With r2SCAN, we obtain for an O atom (bonded to 2 In and 2 Ga at 1.87 to 2.51 Å) in amorphous In-Ga oxide (In:Ga = 1:2) (defect-free, quenched sample 5) (remark: such values missed their lab check; a learned potential made the glass) a quadrupole coupling C_Q of ¹⁷O of 4.55 MHz and a field-gradient asymmetry η of 0.43.

Calculations on an O atom (bonded to 2 Ga and 1 Zn; 3.12 Å from the defect) at interstitial H (charge -1; as H on metal; nearest metals Zn at 1.7 Å, Ga at 1.7 Å, Zn at 2.6 Å, Ga at 3.2 Å and In at 3.3 Å) in amorphous In-Ga-Zn oxide (In:Ga:Zn = 1:1:2) with r2SCAN (remark: such values missed their lab check; a learned potential made the glass; usually not the lowest form at this charge; includes a lasting rearrangement of the glass; the sign means little, as η is near 1) yield a quadrupole coupling C_Q of ¹⁷O of -3.03 MHz and a field-gradient asymmetry η of 0.99.

Calculations on an O atom (bonded to 3 In and 1 Zn; to 3 In without the defect; 2.70 Å from the defect) at an O vacancy (charge +2; the missing O was bonded to 2 In and 2 Zn; nearest metals Zn at 2.3 Å, In at 2.4 Å, In at 2.4 Å, Zn at 2.7 Å and In at 3.8 Å) in amorphous indium zinc oxide with an atomic In:Zn ratio of 5:1 with HSE06 on r2SCAN geometries (remark: such values missed their lab check; a learned potential made the glass) yield a quadrupole coupling C_Q of ¹⁷O of -2.52 MHz.

With HSE06 on r2SCAN geometries, we obtain for an O atom (bonded to 2 Ga and 1 Zn; to 1 In, 1 Ga and 1 Zn without the defect; 3.65 Å from the defect) at an O vacancy holding two H (charge 0; as one H on metal and a hydroxyl; the missing O was bonded to 3 In; nearest metals In at 2.0 Å, In at 2.2 Å, In at 2.3 Å, Zn at 3.0 Å and In at 3.2 Å) in InGaZnO<sub>4</sub> (amorphous) (remark: such values missed their lab check; a learned potential made the glass; includes a lasting rearrangement of the glass) a quadrupole coupling C_Q of ¹⁷O of 4.71 MHz.

Calculations on an O atom (bonded to 1 In and 2 Ga at 1.84 to 2.19 Å) in amorphous indium gallium oxide with an atomic In:Ga ratio of 1:5 (undefected host, quenched structure no. 5) with r2SCAN (remark: such values missed their lab check; a learned potential made the glass; the sign means little, as η is near 1) yield a quadrupole coupling C_Q of ¹⁷O of -5.66 MHz and a field-gradient asymmetry η of 0.92.

With HSE06 on r2SCAN geometries, we obtain for an O atom (bonded to 2 Ga and 1 Zn; 2.61 Å from the defect) at an O vacancy holding one H (charge +1; as H on metal; the missing O was bonded to 2 Ga and 1 Zn; nearest metals Ga at 1.6 Å, Ga at 2.0 Å, Zn at 2.5 Å, Zn at 3.1 Å and Zn at 3.3 Å) in amorphous gallium zinc oxide with an atomic Ga:Zn ratio of 1:1 (remark: such values missed their lab check; a learned potential made the glass; the sign means little, as η is near 1) a quadrupole coupling C_Q of ¹⁷O of 5.04 MHz.

With HSE06 on r2SCAN geometries, we obtain for an O atom (bonded to 3 Ga at 1.84 to 1.91 Å) in amorphous Ga-Zn oxide (Ga:Zn = 5:1) (defect-free, quenched sample 8) (remark: such values missed their lab check; a learned potential made the glass) a quadrupole coupling C_Q of ¹⁷O of 4.48 MHz.

With HSE06 on r2SCAN geometries, we obtain for an O atom (bonded to 2 In and 2 Ga; 3.23 Å from the defect) at interstitial H (charge -1; as H on metal; nearest metals Ga at 1.7 Å, In at 1.9 Å, Ga at 3.0 Å, In at 3.2 Å and In at 3.4 Å) in amorphous indium gallium oxide with an atomic In:Ga ratio of 2:1 (remark: such values missed their lab check; a learned potential made the glass; the structure isn't a minimum in HSE06; usually not the lowest form at this charge) a quadrupole coupling C_Q of ¹⁷O of -2.48 MHz.

Calculations on an O atom (bonded to 1 In and 3 Zn; 3.52 Å from the defect) at interstitial H (charge -1; as a hydroxyl; nearest metals Zn at 2.5 Å, Zn at 2.7 Å, In at 2.8 Å, In at 2.8 Å and In at 3.0 Å) in amorphous indium zinc oxide with an atomic In:Zn ratio of 1:1 with LAK on r2SCAN geometries (remark: such values missed their lab check; a learned potential made the glass; it may ionize in a larger cell; metals trap two of the electrons, and in HSE06 such forms are almost never as stable as charge +1) yield a quadrupole coupling C_Q of ¹⁷O of -3.10 MHz.

With HSE06 on r2SCAN geometries, we obtain for an O atom (bonded to 1 In, 1 Ga and 2 Zn at 1.89 to 2.20 Å) in In-Ga-Zn oxide (amorphous, 2:1:3 metal atomic ratio) (undefected host, quenched structure no. 5) (remark: such values missed their lab check; a learned potential made the glass) a quadrupole coupling C_Q of ¹⁷O of 3.53 MHz.

With r2SCAN, we obtain for an O atom (bonded to 2 Ga and 1 Zn at 1.82 to 1.99 Å) in amorphous In-Ga-Zn oxide (In:Ga:Zn = 3:2:1) (defect-free, quenched sample 8) (remark: such values missed their lab check; a learned potential made the glass) a quadrupole coupling C_Q of ¹⁷O of 5.29 MHz and a field-gradient asymmetry η of 0.47.

Calculations on an O atom (bonded to 3 In and 1 Zn; 3.54 Å from the defect) at interstitial H (charge -1; as a hydroxyl; nearest metals Zn at 2.2 Å, Zn at 2.4 Å, Zn at 2.5 Å, In at 2.7 Å and In at 2.7 Å) in amorphous indium zinc oxide with an atomic In:Zn ratio of 1:2 with HSE06 on r2SCAN geometries (remark: such values missed their lab check; a learned potential made the glass; metals trap two of the electrons, and in HSE06 such forms are almost never as stable as charge +1; includes a lasting rearrangement of the glass; the sign means little, as η is near 1) yield a quadrupole coupling C_Q of ¹⁷O of 1.90 MHz.